{"formula": "Pb₂AuPdY₄", "sg": "Pm", "case": "superlattice, 1/1 stacking", "xc": "AM05", "DOS near EF (about ±0.4 eV) [states/eV per atom]": 0.669}
{"formula": "ordered Ba₀.₅Sr₀.₅O₂", "sg": "P-1", "case": "superlattice, 2/2 stacking", "xc": "DFT-PBEsol", "conduction-band effective mass [m₀]": 0.85}